GGA-PBE predicts that an atomically thin sheet of rhombohedral GeTiO3 [R-3, No. 148] (1 layer) has a valence band maximum below the vacuum level of 5.59 eV.
LDA predicts that a sheet of TiS3 [P21/m] (2 layers) has a valence band maximum below the vacuum level of 5.57 eV.
r²SCAN+rVV10 gives the (001) facet of monoclinic ordered Ta0.6Nb0.4 [C2/m, No. 12] (15.4 Å film) an E_vac − E_F of 3.83 eV.
PBE+D3 gives a neutral Al-site vacancy (site 1 of 3) in monoclinic ordered Al0.75Ga0.25P [Cm, No. 8] (32-atom cell) (remark: doubtful: the moment doesn't fit the electron count, so bands are partly filled on this k-mesh) a net spin magnetic moment per cell of 1.148 Bohr magnetons and a highest spin magnetic moment among all atomic sites of 0.419 Bohr magnetons.